First-principles data

HSE06 run on Y3O4Br (#63) finished: V/N = 17.2 Å3/atom
DD-r2SCANH with spin-orbit coupling run on stetindite (cerium(IV) silicate) finished: DD-r²SCANH direct–fundamental gap difference E_g,dir − E_g = 0.06 eV
r2SCAN+rVV10 run on Ag2InGaTe4 (I-4) finished: V/N = 31.8 Å3/atom
r2SCAN+rVV10 run on SrPdIn2 (#63) finished: elongation of the equilibrium crystal shape = 1, degree of flatness of the equilibrium particle shape = 1.18, Wulff area fraction of the main facet family = 30 %, area-weighted mean surface energy from the Wulff construction = 0.952 J/m2, formation energy of a 5-nanometer particle = -0.518 eV per atom, sphericity Ψ of the equilibrium particle shape = 0.95
r2SCAN run on RbSn4O8 (#87) finished: rigidity modulus = 34 GPa, Young's modulus = 92 GPa
r2SCAN run on HfZr3N4 (R-3m), (01-15) surface finished: work function φ = 2.84 eV
r2SCAN run on Na4Ge2Te5 (#2) finished: magnetization M = 0.00 μB per atom
the study of adsorption in HSE06 (starting from r2SCAN+rVV10's structures) run on RbMg4As2P (P4/mmm), (001) surface finished: E_ads of CO (HSE06) = -0.12 eV
r2SCAN run on Zr2CoAl3 (#166) finished: mass per unit volume = 5.34 g/cm3, energy relative to the most stable decomposition products = 16 meV per atom, cohesive energy (E_coh) = 5.03 eV per atom, electronic density of states at the Fermi level N(E_F) = 0.54 per eV per atom
r2SCAN run on Li5Sr2Pd5 (#47), S interstitial defect finished: net spin moment change of the simulation cell after inserting one sulfur atom = 0.00 Bohr magnetons
B3LYP run on RbBa7W8O32 (#1) finished: magnetization M = 0.02 μB per atom
r2SCAN+rVV10 run on (001) gallium bismuthide surface (#129) finished: work function φ = 4.25 eV
r2SCAN run on Fe13Pt3 (Amm2) finished: largest atom-resolved magnetic moment = 3.03 Bohr magnetons, net magnetization = 2.21 T, magnitude of the spin polarisation P at the Fermi energy = 50 %, energy change from FM to the most stable non-FM ordering = 87 meV per magnetic atom
r2SCAN run on ScCu4Sn (#216) finished: mass per unit volume = 7.95 g/cm3, energy relative to the most stable decomposition products = 98 meV per atom, cohesive energy (E_coh) = 4.02 eV per atom, electronic density of states at the Fermi level N(E_F) = 0.64 per eV per atom
r2SCAN run on Ag7FeCr8Zr8S32 (#42) finished: E_form = -1.18 eV per atom
r2SCAN+D4 run on PrRhBr (#164) finished: mass per unit volume = 6.34 g/cm3, energy relative to the most stable decomposition products = 9 meV per atom, electronic density of states at the Fermi level N(E_F) = 0.11 per eV per atom